Simulation summary

Task: estimate the r2SCAN+rVV10 result for CoGe (100) [C2/m] on top of MgWO₄ (110) [P2/c].
Answer: closest atomic contact across the interface 1.92 Å and interfacial dipole energy 0.20 eV

Q: What does r2SCAN+rVV10 with HSE06 band edges give for Gd₂O₃ (110) [Ia-3] covered by GeTe (100) [Fm-3m] (remark: 4f levels left out)?
A: The valence band lineup (film measured from the substrate) is 3.44 eV and the conduction band lineup (film measured from the substrate) is -1.67 eV.

Q: What does r2SCAN+rVV10 give for ZnSnP₂ (101) [I-42d] on top of CuGaSe₂ (101) [I-42d], lattice match 2?
A: The W_sep is 1.14 J/m^2, the minimum atom–atom separation across the interface is 2.17 Å and the dipole at the interface is -0.11 eV.

Task: estimate the HSE06 + SOC result for the In₀.₁₈₇₅Al₀.₆₈₇₅Ga₀.₁₂₅N/GaN interface on Mg₀.₃₁₂₅Zn₀.₆₈₇₅O(10−10).
Answer: conduction band lineup (second layer measured from the first layer) -0.202 eV, computed bandgap of the first layer 3.590 eV and computed bandgap of the second layer 3.052 eV

Task: estimate the r2SCAN+rVV10 result for the RuAl (110)–LaPO₄ (001) (monazite type) interface (remark: this method failed its lab check).
Answer: W_sep 0.81 J/m^2, work of adhesion (capped at twice the metal surface energy) 0.81 J/m^2 and Young–Dupré contact angle 134 degrees

Q: What does r2SCAN+rVV10 give for BaTe₃ (001) [P-42₁m] on top of Cu₂WS₄ (001) [I-42m]?
A: The W_sep is 0.21 J/m^2, the closest atomic contact across the interface is 3.65 Å and the interfacial dipole energy is -0.10 eV.

Task: estimate the r2SCAN+rVV10 with HSE06 band edges result for PtSb (10-10) [P6₃/mmc]/LiCoO₂ (10-14) [R-3m] (remark: this method failed a lab check: a barrier's change between two metals on one substrate).
Answer: n-type barrier height 2.47 eV and p-type barrier height 1.79 eV

Q: What does r2SCAN+rVV10 give for HfSi₂ (010) [Cmcm] on top of WTe₂ (001) [Pmn2₁]?
A: The W_sep is 0.92 J/m^2, the closest atomic contact across the interface is 2.74 Å and the Φ(film) − Φ(substrate) is -0.15 eV.

Task: estimate the r2SCAN with HSE06 band edges result for an Y₃Au₂/ZnTe (001) Schottky contact (remark: this method failed its lab check).
Answer: n-type barrier height 1.03 eV and p-type barrier height 0.93 eV

Q: What does r2SCAN+rVV10 give for the Ca (111)–W-ended WC (0001) (tungsten carbide type) interface?
A: The W_sep is 2.21 J/m^2, the work of adhesion (capped at twice the metal surface energy) is 1.12 J/m^2, the Young–Dupré contact angle is 0 degrees and the equilibrium interfacial distance d0 is 2.84 Å.

Q: What does r2SCAN with hybrid band edges give for an amorphous Ga₀.₇Ta₀.₃O₁.₅₄N₀.₁₇/SiGe gate stack (remark: a learned potential made the glass; this method failed its lab check)?
A: The conduction band lineup (insulator measured from the semiconductor) is 0.481 eV and the valence band lineup (semiconductor measured from the insulator) is 3.615 eV.

Task: estimate the r²SCAN result for a Zr₅Si₃/Si (111) Schottky contact, with segregated Ca.
Answer: interfacial energy γ 0.76 J/m^2